crystal  case  theory  remark  result
gaseous AlF3(SMe2)  name: (dimethyl sulfide)trifluoroaluminium  G0W0@ωB97X-D3(BJ)//ωB97X-D3(BJ)  not checked against measurements  binding energy of occupied level 2 (counted from the highest, with levels of like energy grouped) 13.1 eV; binding energy of occupied level 3 (counted from the highest, with levels of like energy grouped) 13.9 eV; binding energy of occupied level 4 (counted from the highest, with levels of like energy grouped) 14.3 eV; binding energy of occupied level 5 (counted from the highest, with levels of like energy grouped) 14.3 eV; binding energy of occupied level 6 (counted from the highest, with levels of like energy grouped) 14.6 eV; binding energy of occupied level 7 (counted from the highest, with levels of like energy grouped) 14.9 eV
gaseous PbH2  name: lead dihydride  G0W0@ωB97X-D3(BJ)//ωB97X-D3(BJ)  not checked against measurements  binding energy of occupied level 2 (counted from the highest, with levels of like energy grouped) 10.4 eV; binding energy of occupied level 3 (counted from the highest, with levels of like energy grouped) 16.6 eV
gaseous InH2(OiPr)  name: dihydrido(isopropoxo)indium  G0W0@ωB97X-D3(BJ)//ωB97X-D3(BJ)  not checked against measurements  binding energy of occupied level 2 (counted from the highest, with levels of like energy grouped) 9.9 eV; binding energy of occupied level 3 (counted from the highest, with levels of like energy grouped) 11.1 eV; binding energy of occupied level 4 (counted from the highest, with levels of like energy grouped) 12.4 eV; binding energy of occupied level 5 (counted from the highest, with levels of like energy grouped) 12.5 eV; binding energy of occupied level 6 (counted from the highest, with levels of like energy grouped) 12.8 eV; binding energy of occupied level 7 (counted from the highest, with levels of like energy grouped) 13.6 eV
gaseous Zn(CH2Ph)Cl  name: (benzyl)chlorozinc  G0W0@ωB97X-D3(BJ)//ωB97X-D3(BJ)  not checked against measurements  binding energy of occupied level 2 (counted from the highest, with levels of like energy grouped) 9.3 eV; binding energy of occupied level 3 (counted from the highest, with levels of like energy grouped) 11.2 eV; binding energy of occupied level 4 (counted from the highest, with levels of like energy grouped) 11.4 eV; binding energy of occupied level 5 (counted from the highest, with levels of like energy grouped) 12.2 eV; binding energy of occupied level 6 (counted from the highest, with levels of like energy grouped) 12.7 eV; binding energy of occupied level 7 (counted from the highest, with levels of like energy grouped) 13.2 eV
gaseous GaMeF2  name: difluoro(methyl)gallium  G0W0@ωB97X-D3(BJ)//ωB97X-D3(BJ)  not checked against measurements  binding energy of occupied level 2 (counted from the highest, with levels of like energy grouped) 14.1 eV; binding energy of occupied level 3 (counted from the highest, with levels of like energy grouped) 14.7 eV; binding energy of occupied level 4 (counted from the highest, with levels of like energy grouped) 15.3 eV; binding energy of occupied level 5 (counted from the highest, with levels of like energy grouped) 15.6 eV; binding energy of occupied level 6 (counted from the highest, with levels of like energy grouped) 16.8 eV; binding energy of occupied level 7 (counted from the highest, with levels of like energy grouped) 23.4 eV
gaseous InCl3(py)  name: trichloro(pyridine)indium  G0W0@ωB97X-D3(BJ)//ωB97X-D3(BJ)  not checked against measurements  binding energy of occupied level 2 (counted from the highest, with levels of like energy grouped) 11.2 eV; binding energy of occupied level 3 (counted from the highest, with levels of like energy grouped) 11.3 eV; binding energy of occupied level 4 (counted from the highest, with levels of like energy grouped) 11.9 eV; binding energy of occupied level 5 (counted from the highest, with levels of like energy grouped) 12.3 eV; binding energy of occupied level 6 (counted from the highest, with levels of like energy grouped) 12.3 eV; binding energy of occupied level 7 (counted from the highest, with levels of like energy grouped) 12.4 eV